First-principles data

intermetallic TiAl3 [C2/m, #12], Na_Ti defect, 1 of 8 replaced
functional: PBE
density of states within about 0.4 eV of the Fermi level: 0.362 states/eV per atom

Ti2CN [P4/mmm, #123], V_C (q = 0) defect, calculated in a cell of 32 atoms
functional: LDA
density of states within about 0.4 eV of the Fermi level: 0.332 states/eV per atom

NbRuB [P-62m], S substituting for B (9-fold site), 11.1% S
functional: LDA
density of states within about 0.4 eV of the Fermi level: 0.488 states/eV per atom

titanium platinum nickel silicide (Ti4Pt3NiSi8) [Pm, #6], V_Ti (q = 0) defect (next to 2 Pt and 6 Si), calculated in a cell of 32 atoms
functional: PBEsol
density of states within about 0.4 eV of the Fermi level: 0.591 states/eV per atom

hafnium niobium titanium oxide (HfNbTi2O8) [Cmm2, #35]
functional: vdW-DF-C09
remark: doubtful
density of states within about 0.4 eV of the Fermi level: 0.353 states/eV per atom
spin polarisation near the Fermi level: 28.74 %

calcium indium aluminum arsenide (CaInAl2As) [P3m1, #156], Si_Al defect (4-fold site), 1 of 12 replaced
functional: PBE
density of states within about 0.4 eV of the Fermi level: 0.371 states/eV per atom

NbWSe4 [P-6m2], neutral W vacancy, 24-atom cell
functional: rVV10
remark: doubtful
density of states within about 0.4 eV of the Fermi level: 0.753 states/eV per atom

copper indium selenide (CuInSe2) [R3m, #160]
functional: r²SCAN
density of states within about 0.4 eV of the Fermi level: 0.144 states/eV per atom

Sn3SiGe4 [P3m1], neutral Ge vacancy (next to 3 Ge and 1 Si), 32-atom cell
functional: LDA
density of states within about 0.4 eV of the Fermi level: 0.212 states/eV per atom

TaNb [Pm-3m]
functional: r²SCAN
density of states within about 0.4 eV of the Fermi level: 1.307 states/eV per atom
shear modulus (Hill average): 49.87 GPa
Young's modulus (Hill average): 137.6 GPa
energy of mixing from Nb and Ta in the Im-3m structure: 2.124 meV/atom
Poisson's ratio (Hill average): 0.379
longitudinal speed of sound in a polycrystal: 4.512 km/s

MoSiC2 [P63mc, #186]
functional: r²SCAN
density of states within about 0.4 eV of the Fermi level: 0.472 states/eV per atom

La3Se2S [Immm]
functional: PBE
density of states within about 0.4 eV of the Fermi level: 0.591 states/eV per atom
Drude plasma energy (mean over directions): 4.853 eV
resistivity times mean free path, ρλ (mean over directions): 13.45 10⁻¹⁶ Ω m²
energy of mixing from LaS and LaSe in the Fm-3m structure: 6.933 meV/atom

intermetallic Au2CuSn3 [P-3m1, #164]
functional: r²SCAN
density of states within about 0.4 eV of the Fermi level: 0.313 states/eV per atom

ordered GaP0.25As0.25Sb0.5 [P1, #1], V_Sb (q = 0) defect (site 2 of 2), calculated in a cell of 32 atoms
functional: PBEsol
density of states within about 0.4 eV of the Fermi level: 0.123 states/eV per atom

hafnium zinc germanide (HfZn2Ge) [P4/mmm, #123]
functional: PBEsol
density of states within about 0.4 eV of the Fermi level: 0.352 states/eV per atom

intermetallic Ti2NbMoAl12 [Pmmm, #47]
functional: rev-vdW-DF2
density of states within about 0.4 eV of the Fermi level: 0.298 states/eV per atom

CoNiSi4 [Pmmn], Mn substituting for Co, 1 in 4
functional: LAK
density of states within about 0.4 eV of the Fermi level: 0.277 states/eV per atom

Pd3Ru [P63/mmc]
functional: revTPSS
density of states within about 0.4 eV of the Fermi level: 1.316 states/eV per atom
spin polarisation near the Fermi level: 0.32 %
largest spin moment on one atom: 1.317 μB

ordered W0.5Mo0.5 [Cmme, #67], biaxial ε_∥ = -1.6% in (001) ∥ {110}_cubic
functional: PBEsol
remark: doubtful
density of states within about 0.4 eV of the Fermi level: 0.520 states/eV per atom

barium zirconium ruthenium oxide (Ba3ZrRu2O9) [P63/mmc, #194]
functional: PBE
density of states within about 0.4 eV of the Fermi level: 0.417 states/eV per atom
spin polarisation near the Fermi level: -26.77 %
largest spin moment on one atom: 0.622 μB

intermetallic Ag3Cd [P63/mmc, #194]
functional: PBE
remark: doubtful
density of states within about 0.4 eV of the Fermi level: 0.349 states/eV per atom

tantalum vanadium carbide (TaVC2) [P4/mmm, #123], v_Ta (q = 0) defect, calculated in a cell of 32 atoms
functional: r²SCAN
density of states within about 0.4 eV of the Fermi level: 0.405 states/eV per atom

ordered W0.25Mo0.75Te2 [Pm, #6], Sb_Te defect (site 1 of 8), dopant: Sb, 12.5%
functional: r²SCAN
density of states within about 0.4 eV of the Fermi level: 0.292 states/eV per atom

orthorhombic PdSe2, V_Pd (q = 0) defect, calculated in a cell of 24 atoms
functional: optB88-vdW
density of states within about 0.4 eV of the Fermi level: 0.590 states/eV per atom